HSE06+D3(BJ) predicts that C12H10Cl2HgN2O4 (P-1) has an average electron effective mass of 5.13 mₑ.
mBJ predicts that Na2TlNbO4 (I-42m) (-1% biaxial strain in the (110) plane) has an average electron effective mass of 0.85 mₑ.
HSE06 hybrid DFT gives Cs2CaZn2S4 (C2/m) (-1% uniaxial strain along [010]) an average electron effective mass of 0.29 mₑ.
HSE06 hybrid DFT predicts that CsAgS3 (C2/c) (+2% biaxial strain in the (001) plane) has an average electron effective mass of 0.60 mₑ.
r²SCAN+rVV10 gives C22H12O4 (P-1) an average electron effective mass of 2.66 mₑ.
mBJ gives SrB2PtO6 (R-3) (-3.6% equibiaxial strain in (0001)) an average electron effective mass of 2.11 mₑ.
SCAN gives Ag2AlInO4 (P2/m) an average electron effective mass of 0.40 mₑ.
r2SCAN meta-GGA gives ordered CdPbSe0.5Te1.5 (Amm2) an average electron effective mass of 0.28 mₑ.
HSE06+D3 gives C14H14Cl2CdN2O (P-1) (remark: doubtful) an average electron effective mass of 3.74 mₑ.
HSE06 hybrid DFT gives Ba2YInAg2S2Se4 (C2/m) (+0.75% uniaxial strain along [100]) an average electron effective mass of 0.24 mₑ.
r2SCAN meta-GGA gives Li2ThAs2 (P-3m1) an average electron effective mass of 0.62 mₑ.
GGA-PBEsol predicts that GeGaF5 (C2/c) has an average electron effective mass of 0.79 mₑ.
mBEEF gives C4H6N2Se3 (P21/c) (on the lattice of C4H6N2S3) an average electron effective mass of 2.11 mₑ.
PBEsol+D3(BJ) predicts that lithium oxide (Pnma) (-0.75% [001] uniaxial strain) (remark: doubtful: the differences between the cells may be largely numerical noise or rounding) has an average electron effective mass of 0.76 mₑ.
WC gives Na2Nb2Se3Te (P3m1) an average electron effective mass of 0.52 mₑ.
rev-vdW-DF2 gives Pd2SnS6 (C2/m) (on the lattice of Pd2GeS6) an average electron effective mass of 0.67 mₑ.
vdW-DF2 gives ordered CaCd0.5Zn0.5Se2 (I-42m) an average electron effective mass of 0.18 mₑ.
HLE17 gives Sn3PtS7Te (R3m) (+2% [0001] uniaxial strain) (remark: doubtful) an average electron effective mass of 0.60 mₑ.
r2SCAN meta-GGA predicts that AgCuAl2S4 (I-42m) has an average electron effective mass of 0.25 mₑ.
HSE06+D3 predicts that SiCl2F3I (Cmce) (at 0.5 GPa) (remark: doubtful: it relaxed to a cell whose proportions differ from the given one's by over 8%) has an average electron effective mass of 1.42 mₑ.
GGA-PBEsol gives ScSeF (P6_3mc) an average electron effective mass of 1.52 mₑ.
GGA-PBEsol predicts that ordered ZnGa0.5Al1.5O4 (Cm) (constrained to the Zn2InAl3O8 lattice) has an average electron effective mass of 0.28 mₑ.
BEEF-vdW predicts that PbGeSi4N8 (I-4) has an average electron effective mass of 0.39 mₑ.
Experiment gives unstrained SnS (orthorhombic, Pnma) an electron mass of 0.45 m_e (density-of-states). mBJ predicts that TlI-type tin monosulfide (+1% equibiaxial strain in (010)) has an average electron effective mass of 0.27 mₑ.
GGA-PBEsol gives ordered Sc0.5In0.5N (P3m1) (-1.2% [0001] uniaxial strain) an average electron effective mass of 0.18 mₑ.
In the lab, unstrained ZnSiP2 (I-42d) shows an electron mass of 0.4 m_e (single crystal). r2SCAN meta-GGA predicts that chalcopyrite ZnSiP2 (I-42d) (-1.6% biaxial strain in the (110) plane) has an average electron effective mass of 0.34 mₑ.
HISS gives Lu2TaN3O (Immm) an average electron effective mass of 0.27 mₑ.
mTASK gives ordered Ba0.5Ca0.5AgTeF (P4mm) an average electron effective mass of 0.39 mₑ.
GGA-PBEsol predicts that Pb2BiTaO6 (C2/m) has an average electron effective mass of 0.43 mₑ.
r²SCAN+rVV10 predicts that C10H14O4Pt (P-1) (remark: doubtful) has an average electron effective mass of 2.56 mₑ.
MS2 predicts that orthorhombic germanium monosulfide (under +5.4% shear between [100] and [010]) (remark: doubtful) has an average electron effective mass of 0.38 mₑ.
SCAN+rVV10 predicts that ordered Sc0.5Al0.25Ga0.25N (Pm) (at 10 GPa) has an average electron effective mass of 0.62 mₑ.